Computed values

We ran HISS+SOC on SrSnP2O8 [#147] and found that its lowest optical phonon frequency at Γ (imaginary shown as negative) is 46.69 cm-1.